DFT results

ScAlB2N4 (space group P1), P1 order with 67% unlike pairs
functional: LDA
hole conductivity effective mass (directional harmonic mean): 1.202 mₑ